Computed values

r2SCAN gives Pb6ZnTe7 (I4/mmm) a hole mass (harmonic mean over directions) of 0.199 m_e.
r2SCAN gives Ge3CO8 (C2) (remark: doubtful) a hole mass (harmonic mean over directions) of 5.165 m_e.
LDA gives Lu2H2ClI3 (P3m1) a hole mass (harmonic mean over directions) of 1.082 m_e.
PBEsol predicts that BiGaF6 (R-3) has a hole mass (harmonic mean over directions) of 1.982 m_e, a shear modulus (Hill average) of 19.14 GPa, a Young's modulus (Hill average) of 38.80 GPa, an elastic constant C11 of 33.84 GPa and an elastic constant C12 of -13.27 GPa.
HSE06 predicts that Be2Al2Si2P5N (P1) has a hole mass (harmonic mean over directions) of 0.524 m_e.
HLE16 predicts that Pb2Sn2SeTe3 (R3m) (remark: doubtful) has a hole mass (harmonic mean over directions) of 0.161 m_e.
SCAN+rVV10 gives CaY2F8 (C2/m) (remark: doubtful: it relaxed to a cell whose proportions differ from the given one's by over 8%) a hole mass (harmonic mean over directions) of 5.554 m_e.
r2SCAN predicts that CuGa3P2Te2 (P-4m2) has a hole mass (harmonic mean over directions) of 0.219 m_e.